Simulation summary

r²SCAN run on Rh2As (space group Pnma), As_i (remark: with the framework broken) finished: binding energy of one added As atom = -1.82 eV